Compound  Symmetry  Theory  Remark  Formation energy [eV/atom]
ordered GeS<sub>0.375</sub>Se<sub>0.375</sub>Te<sub>0.25</sub>  #8  LDA  doubtful: it includes the strain energy of another functional's geometry  -0.19